Simulation summary

formula; symmetry; system; functional; remark; result
orthorhombic Ag2SnSiTe4; Fmm2, #42; gold-on-tin substitution, 1/4 substitution; DFT (PBEsol); doubtful; substitution energy 0.39 eV
CaIr4Zn8; I4/mmm; neutral Ca-on-Ir antisite, 26-atom cell; r2SCAN+SOC; -; density of states within about 0.4 eV of the Fermi level 0.401 states/eV per atom